Calculated properties

| Crystal | Symmetry | System | Functional | Result |
|---|---|---|---|---|
| LuTi2Ir2 | I4/mmm | - | PBEsol+DMFT | maximum dynamically screened moment of a d shell in the paramagnetic state 0.104 μ_B; max. instantaneous d moment 1.581 μ_B; quasiparticle mass enhancement factor m*/m_b 1.087 |
| Co6GaAl5 | Cmmm | - | DFT-PBEsol | mean atomic volume 11.3 Å³/atom |
| IrCo8 | I4/mmm | at 16 GPa | PBEsol+SOC | net magnetization 1.31 μ_B/atom |
| RhCu7 | Fm-3m | under biaxial strain of +1% in the (001) plane | DFT-HSE06 | mean atomic volume 12.3 Å³/atom |